Computed values

When trigonal BiCuS2 in P3m1, no. 156 is calculated with DFT (r2SCAN), the formation energy per atom is -0.34 eV per atom. Measurements on BiCuS2 (Pnma) find a formation enthalpy of -138.2 kJ/mol (298 K, EMF).

We ran r2SCAN+rVV10 on tetragonal NbOCl2F in P-421m, no. 113 and found that its cell volume per atom is 21.9 Å³ per atom.

When Cs2MgBr4 in I4/mmm is calculated with r2SCAN+rVV10, the hole self-trapping energy is 0.69 eV, the STH level depth is 2.09 eV and the hole polaron hopping barrier is 0.23 eV.

When cubic Sc3AlH in Pm-3m, no. 221 is calculated with r2SCAN+rVV10, the total magnetic moment per atom is 0.49 μB per atom.

We ran DFT (r2SCAN) on tetragonal Ti3N2 in I4/mmm, no. 139 and found that its total magnetic moment per atom is 0.00 μB per atom.

When Ca on 3-plane Si on GaP(110) is calculated with PBE, the n-type SBH is 1.49 eV, the midgap state density (log10) is 13.28 per eV and cm² and the ideal work of separation is 2.76 J/m².

We ran hybrid DFT (HSE06) on LuOCl in P4/nmm and found that its computed direct gap E_g^dir is 6.52 eV.

When gamma-ZrH is calculated with r2SCAN+rVV10, the total magnetic moment per atom is 0.00 μB per atom.